We ran rev-vdW-DF2 on the band of the bend of OH bonded to Si and Y (one mode per cell) at the reacting site before the step Y-O-H* + HfCl4 → Y-O-HfCl3* + HCl (earlier: YCp3 binds at O-H and loses Cp as CpH, then H2O replaces the grafted group's Cp with OH, releasing CpH (twice)) on hydroxylated α-cristobalite SiO2(101) (single silanols, 4.9 OH/nm²) (1.6 nm² cell) (remark: such values missed their lab check in r2SCAN+rVV10; one OH had gained or lost an atom beforehand, which the equation doesn't show) and found that its harmonic wavenumber is 911 cm-1.
When the band of the Si-N stretch of NH2 bonded to Si (mixed with the motion of the slab's own bonds; 3 modes per cell) at the reacting site after the step N-H* + SiMe3(NMe2) → N-SiMe2(NMe2)* + CH4 on (0001) surface of β-Si3N4 bearing 6.0 NH2 and 6.0 NH per square nanometer (1.5 nm² cell) is calculated with rev-vdW-DF2 (remark: such values missed their lab check in r2SCAN+rVV10; the product may have lower forms), the harmonic wavenumber (intensity-weighted mean) is 817 cm-1.